First-principles data

* reaction IrH(PF3)4(g) + 9/2 H2O2(g) → Ir(s) + 4 POF3(g) + 5 H2O(g): RPBE//rev-vdW-DF2 (remark: this method missed its lab check, putting depositions too far uphill) reaction energy (electronic) -14.83 eV, ΔrG at 200 °C, pi = 1 bar for every gas -17.07 eV, ΔrG at 300 °C, pi = 1 bar for every gas -17.52 eV, ΔrG at 400 °C, pi = 1 bar for every gas -17.94 eV
* reaction Ru(cymene)(chd)(g) → Ru(s) + cyclo[C(C(CH2)(CH3))CHCHC(CH3)CHCH](g) + C6H6(g) + 2 H2(g), chd: 1,3-cyclohexadiene, cymene: p-cymene: RPBE//rev-vdW-DF2 (remark: this method missed its lab check, putting depositions too far uphill) reaction energy (electronic) -0.09 eV, ΔrG at 200 °C, pi = 1 bar for every gas -2.68 eV, ΔrG at 300 °C, pi = 1 bar for every gas -3.13 eV, ΔrG at 400 °C, pi = 1 bar for every gas -3.58 eV
* reaction Mo(PhEt)2(g) + 32/3 O3(g) → Mo(s) + 16 CO2(g) + 10 H2(g), PhEt: ethylbenzene: RPBE//rev-vdW-DF2 (remark: this method missed its lab check, putting depositions too far uphill) reaction energy (electronic) -77.83 eV, ΔrG at 200 °C, pi = 1 bar for every gas -87.87 eV, ΔrG at 300 °C, pi = 1 bar for every gas -89.69 eV, ΔrG at 400 °C, pi = 1 bar for every gas -91.52 eV
* reaction ScCp2Cl(g) + 4 Al(CH3)3(g) → Al3Sc(s) + AlCl(g) + 22/5 CpH(g) + 49/5 H2(g): r2SCAN+rVV10//rev-vdW-DF2 (remark: this method missed its lab check, putting depositions too far uphill) reaction energy (electronic) 10.99 eV, ΔrG at 200 °C, pi = 1 bar for every gas 4.82 eV, ΔrG at 300 °C, pi = 1 bar for every gas 3.87 eV, ΔrG at 400 °C, pi = 1 bar for every gas 2.91 eV